DFT results

Compound	Space group	Functional	Compression modulus [GPa]
AgLiMoO₄	I4̄	MACE-MPA-0 (machine-learned potential)	32